Computed values

- near-interface Fe_Ga plus H in an a-SiO₂/a-InGaZnO₄ stack, at a depth of 2.6 Å in amorphous InGaZnO₄ from interface 1: HISS (remark: one site in one model; the glass itself may hold the carrier; includes a wider rearrangement of the stack; not checked against measurements) transition level above valence band of amorphous InGaZnO4 (+3/+1) 0.67 eV